Calculated properties

r2SCAN+rVV10 run on Si0.5Ge0.5(100)-(2×1) with Cl-capped dimers (one Cl per dimer atom) and adsorbed AlCl3, coverage 0.82 per nm², intact (remark: one random arrangement of the alloy) finished: shortest bond from adsorbate Al to surface Cl = 2.36 Å, largest change in Al-Cl bond length on adsorption = 0.052 Å
r2SCAN+rVV10 run on AlMe3 adsorbed on Cu(100), with half a layer of Cl in fourfold hollows (c(2×2)), coverage 0.99 per nm², intact finished: shortest bond from adsorbate Al to surface Cl = 2.75 Å